First-principles data

SiC (P63mc), substitutional Al on the Si site at the Si-core vacancy-type Frank partial, 4H polytype, b = 1/4[0001], u = ⟨11-20⟩, stacking-fault plane (0001), lowest-energy core model found, linear defect density 1 per 12.3 Å by r²SCAN (remark: not checked against measurements) -> (+1/0) transition level above the bulk valence band maximum for the defect at the dislocation core 0.94 eV, (0/-1) transition level above the bulk valence band maximum for the defect at the dislocation core 1.29 eV
gallium nitride GaN (P63mc), interstitial oxygen at an a-type threading edge dislocation (TED), Burgers vector 1/3⟨11-20⟩, line along [0001], glide plane (1-100), core structure: 5/7 ring, one defect per 10.4 Å of line by r²SCAN (remark: not checked against measurements) -> (0/-1) transition level above the bulk valence band maximum for the defect at the dislocation core 1.95 eV, +2/+1 charge-state transition energy in the bulk crystal, away from the dislocation, referenced to the bulk valence band edge 0.99 eV, +1/0 charge-state transition energy in the bulk crystal, away from the dislocation, referenced to the bulk valence band edge 1.01 eV, 0/-2 charge-state transition energy in the bulk crystal, away from the dislocation, referenced to the bulk valence band edge 2.14 eV
gallium arsenide GaAs (F-43m), H_i at the Ga core of the vacancy-type Frank partial, (111) stacking fault bounded by a 1/3⟨111⟩ partial running along ⟨110⟩, minimum-energy core found, linear defect density 1 per 16.0 Å by r²SCAN (remark: not checked against measurements; includes the potential of a charged line, which depends on the cell) -> (+1/-1) transition level above the bulk valence band maximum for the defect at the dislocation core 0.56 eV
indium phosphide InP (F-43m), interstitial H at the perfect screw dislocation, Burgers vector 1/2⟨110⟩, line along ⟨110⟩, core structure: glide set, reconstructed with a double period, one defect per 16.7 Å of line by r²SCAN (remark: not checked against measurements) -> (+1/-1) transition level above the bulk valence band maximum for the defect at the dislocation core 0.80 eV
GaSb (F-43m), Ga vacancy at the Sb core of the 30° Shockley partial, Burgers vector 1/6⟨112⟩, line along ⟨110⟩, glide plane (111), core structure: glide set, with its core atoms paired along the line, one defect per 17.3 Å of line by HSE06 on r²SCAN geometries (remark: not checked against measurements; includes the potential of a charged line, which depends on the cell; an electronic state is unsure) -> (-1/-2) transition level above the bulk valence band maximum for the defect at the dislocation core 0.29 eV, (-2/-3) transition level above the bulk valence band maximum for the defect at the dislocation core 0.52 eV
Si (Fd-3m), Rh on Si's site at the perfect 60° dislocation, Burgers vector 1/2⟨110⟩, line along ⟨110⟩, glide plane (111), core structure: glide set, with a 5/7 ring and its core atoms paired along the line, one defect per 15.4 Å of line by r²SCAN (remark: not checked against measurements) -> +1/0 charge-state transition energy in the bulk crystal, away from the dislocation, referenced to the bulk valence band edge 0.43 eV, 0/-1 charge-state transition energy in the bulk crystal, away from the dislocation, referenced to the bulk valence band edge 0.72 eV
BP (F-43m), Mn_B at the P core of the 30° Shockley partial dislocation, Burgers vector 1/6⟨112⟩, line along ⟨110⟩, glide plane (111), core structure: glide set, with its core atoms paired along the line, one defect per 12.8 Å of line by r²SCAN (remark: not checked against measurements) -> (0/-2) transition level above the bulk valence band maximum for the defect at the dislocation core 0.78 eV, +1/0 charge-state transition energy in the bulk crystal, away from the dislocation, referenced to the bulk valence band edge 0.31 eV, 0/-1 charge-state transition energy in the bulk crystal, away from the dislocation, referenced to the bulk valence band edge 0.86 eV
Ge (Fd-3m), Fe_i at the 30° Shockley partial, Burgers vector 1/6⟨112⟩, line along ⟨110⟩, glide plane (111), core structure: glide set, with its core atoms paired along the line, one defect per 16.1 Å of line by r²SCAN (remark: not checked against measurements) -> +1/0 charge-state transition energy in the bulk crystal, away from the dislocation, referenced to the bulk valence band edge 0.33 eV
GaP (F-43m), Cu on Ga's site at the Ga core of the 30° Shockley partial, Burgers vector 1/6⟨112⟩, line along ⟨110⟩, glide plane (111), core structure: glide set, with its core atoms paired along the line, one defect per 15.4 Å of line by r²SCAN (remark: not checked against measurements) -> (0/-2) transition level above the bulk valence band maximum for the defect at the dislocation core 1.30 eV, +1/0 charge-state transition energy in the bulk crystal, away from the dislocation, referenced to the bulk valence band edge 0.02 eV, 0/-1 charge-state transition energy in the bulk crystal, away from the dislocation, referenced to the bulk valence band edge 0.19 eV, -1/-2 charge-state transition energy in the bulk crystal, away from the dislocation, referenced to the bulk valence band edge 0.63 eV